First-principles data

Task: estimate the r2SCAN+D3(BJ)-ATM result for a (010)-oriented surface of indium scandium nitride InScN2 (Cm) (t_film = 7.1 Å) (remark: doubtful: it includes the strain energy of another functional's geometry).
Answer: E_surf 1.75 J/m²

Q: What does DFT-LDA give for the (001) surface of K (Im-3m) (10.4 Å film)?
A: The E_surf is 0.28 J/m².
When K (bcc, Im-3m) is measured, the mean surface energy is 0.149 J/m².

Task: estimate the DFT-LDA result for a (11-20)-oriented surface of sodium potassium chloride NaKCl2 (R-3m) (t_film = 8.5 Å) (remark: doubtful: it includes the strain energy of another functional's geometry).
Answer: E_surf 0.34 J/m²

Q: What does GGA-PBEsol give for the (010) surface of YScInN3 (Imm2) (9.4 Å film)?
A: The E_surf is 1.03 J/m².

Q: What does PBE+U give for the (11-20) surface of ZnHgTe2 (R3m) (6.8 Å film) (remark: doubtful: it includes the strain energy of another functional's geometry)?
A: The E_surf is 0.17 J/m².

Task: estimate the GGA-PBEsol result for a (010)-oriented surface of Nb2CrCN2 (Imm2) (t_film = 6.5 Å).
Answer: E_surf 1.46 J/m²

Task: estimate the GGA-PBEsol result for a (100)-oriented surface of TiSiO4 (Cmmm) (t_film = 15.6 Å).
Answer: E_surf 0.86 J/m²

Q: What does r2SCAN meta-GGA give for a (010)-oriented surface of BiSbTe4 (C2/m) (t_film = 4.6 Å) (remark: doubtful: it includes the strain energy of another functional's geometry)?
A: The E_surf is 0.20 J/m².

Q: What does GGA-PBEsol give for a (010)-oriented surface of gallium aluminum arsenide GaAl2As3 (Imm2) (t_film = 6.0 Å)?
A: The E_surf is 0.88 J/m².

Task: estimate the PET-OMAD-S (machine-learned potential) result for a (001)-oriented surface of rock salt InN (Fm-3m) (t_film = 14.0 Å).
Answer: E_surf 0.83 J/m²

Q: What does revTPSS give for the (11-20) surface of Cd2SSe (P3m1) (8.6 Å film) (remark: doubtful: it includes the strain energy of another functional's geometry)?
A: The E_surf is 0.26 J/m².

Task: estimate the GGA-PBE result for a (100)-oriented surface of rutile WO2 (t_film = 12.5 Å).
Answer: E_surf 1.46 J/m²

Task: estimate the SevenNet-0 (machine-learned potential) result for the (110) surface of LiRh2As (Fm-3m) (4.1 Å film).
Answer: E_surf 1.15 J/m²

Q: What does PBE+D3(BJ) give for a (10-11)-oriented surface of akimotoite (MgSiO3) (t_film = 7.8 Å) (remark: doubtful: it includes the strain energy of another functional's geometry)?
A: The E_surf is 2.08 J/m².

Q: What does PET-MAD-S 1.6 (machine-learned potential) give for a (11-20)-oriented surface of Al-Cu compound AlCu (P-6m2) (t_film = 7.0 Å)?
A: The E_surf is 1.35 J/m².

Task: estimate the PET-OMAD-S (machine-learned potential) result for a (11-20)-oriented surface of WHfCN (P3m1) (t_film = 7.4 Å).
Answer: E_surf 2.90 J/m²

Q: What does GGA-PBEsol give for a (100)-oriented surface of zirconium oxide ZrO2 (P42/nmc) (t_film = 5.4 Å)?
A: The E_surf is 1.76 J/m².
In experiments on ZrO2 (tetragonal, P42/nmc), the mean surface energy is 0.9 J/m² (powder, nanostructure, surface enthalpy, nanocrystalline, area from XRD crystallite size, oxide melt solution calorimetry).

Task: estimate the WC result for a (001)-oriented surface of rutile-type MgF2 (t_film = 6.2 Å) (remark: doubtful: it includes the strain energy of another functional's geometry).
Answer: E_surf 0.92 J/m²

Q: What does GGA-PBE give for the (010) surface of VMo3 (Cmmm) (8.8 Å film) (remark: doubtful: it includes the strain energy of another functional's geometry)?
A: The E_surf is 2.75 J/m².

Task: estimate the DFT-LDA result for a (100)-oriented surface of C54 TiGe2 (Fddd) (t_film = 7.4 Å).
Answer: E_surf 1.94 J/m²

Q: What does r2SCAN meta-GGA give for a (110)-oriented surface of ruthenium germanide RuGe (Pm-3m) (t_film = 8.6 Å) (remark: doubtful: it includes the strain energy of another functional's geometry)?
A: The E_surf is 1.43 J/m².

Task: estimate the PET-OMat-S (machine-learned potential) result for the (11-20) surface of In2PSb (P3m1) (8.9 Å film).
Answer: E_surf 0.30 J/m²

Q: What does GGA-PBE give for a (11-20)-oriented surface of GeSiC (P3m1) (t_film = 8.3 Å)?
A: The E_surf is 0.74 J/m².

Q: What does PET-OMat-S+D3(BJ) (machine-learned potential) give for a (0001)-oriented surface of beta-Ge3N4 (P63/m) (t_film = 4.7 Å)?
A: The E_surf is 2.28 J/m².

Task: estimate the GGA-PBEsol result for a (001)-oriented surface of SnGe2O6 (C2/c) (t_film = 8.0 Å).
Answer: E_surf 1.42 J/m²

Task: estimate the GGA-PBE result for a (10-10)-oriented surface of gold copper antimonide AuCuSb2 (P-3m1) (t_film = 11.1 Å) (remark: doubtful: it includes the strain energy of another functional's geometry).
Answer: E_surf 0.30 J/m²

Task: estimate the r2SCAN meta-GGA result for a (0001)-oriented surface of Pa-Pt compound PaPt3 (P63/mmc) (t_film = 7.5 Å).
Answer: E_surf 1.45 J/m²

Q: What does PET-OMAD-S (machine-learned potential) give for the (100) surface of AgCu2Sn (Pmn21) (6.7 Å film)?
A: The E_surf is 0.91 J/m².

Q: What does PET-MAD-S 1.6 (machine-learned potential) give for a (100)-oriented surface of AlGa2AsSb2 (Imm2) (t_film = 6.4 Å)?
A: The E_surf is 0.66 J/m².

Q: What does PET-OMat-S (machine-learned potential) give for a (100)-oriented surface of iron nickel boride FeNiB2 (Pmn21) (t_film = 6.1 Å)?
A: The E_surf is 2.80 J/m².

Task: estimate the PET-OMAD-S (machine-learned potential) result for the (100) surface of InBi (P4/nmm) (4.9 Å film).
Answer: E_surf 0.38 J/m²

Task: estimate the PET-OMat-S (machine-learned potential) result for a (001)-oriented surface of vanadium oxide VO2 (Pnma) (t_film = 4.2 Å).
Answer: E_surf 0.78 J/m²